Calculated properties

interstitial hydrogen in amorphous gallium tin zinc oxide (Ga:Sn:Zn = 1:2:4) / DD-PBE0 (remark: a learned potential made the glass; not checked against measurements) / standard deviation over sites of the energy difference ΔE (hydroxyl adjacent to two trapped electrons minus hydride) at charge -1 0.43 eV